Simulation summary

formula	space group	case	functional	volume per atom [Å^3/atom]
V2MoAl intermetallic	P4_2/mmc, no. 131	-1% uniaxial strain along [110]	r²SCAN	14.2